Calculated properties

SnI2Cl4 (space group C222) by DFT-PBE -> average volume per atom 51.8 Å³ per atom
CsScSn (space group P4/nmm) by hybrid DFT (HSE06) -> calculated Eg 1.23 eV
BaPdSi3 (space group I4mm, no. 107) by anisotropic Eliashberg theory in r2SCAN -> Tc (anisotropic Eliashberg, r2SCAN) 3.7 K
CsAsF6 (space group R-3, no. 148), gap: G0W0 by the Bethe-Salpeter equation (on r2SCAN's bands) -> S1 exciton binding energy (BSE) 3.646 eV, energy offset ΔE of the lowest optically bright exciton from the lowest singlet state 1101 meV, total oscillator strength density of the lowest-lying bright exciton 2.03 per nm³, lowest bright exciton oscillator strength for optimally polarised light 3.1 per nm³, singlet–triplet exchange splitting of the lowest exciton 418.4 meV
C5H4 (space group C2/m, no. 12) by r2SCAN+rVV10, averaged at 300 K -> mean hole effective mass mh* 0.49 m_e
Cu3Se2S (space group Amm2, no. 38) by DFT (r2SCAN) -> average volume per atom 18.5 Å³ per atom
PbMg2F6 (space group P-31m) by r2SCAN+rVV10 -> average volume per atom 13.7 Å³ per atom
InAsO4 (space group I-4, no. 82) by DFT (r2SCAN) -> calculated Eg^dir 3.94 eV
NaI3Br3 (space group Cm, no. 8) by r2SCAN+rVV10 -> formation energy per atom -0.53 eV per atom
RbFeSe2 (space group C2/c) by r2SCAN+rVV10 -> net magnetic moment μ 0.00 μ_B/atom
beta-NaGaO2 by DFT (r2SCAN) -> ε_inf 2.90, lowest optical phonon frequency 108 cm-1, frequency of the highest optical mode at the Γ point (LO–TO splitting included) 768 cm-1, inverse effective dielectric constant (1/ε∞ − 1/ε_0) 0.182
RuOsAl2 (space group Fm-3m) by DFT-PBEsol -> net magnetic moment μ 0.00 μ_B/atom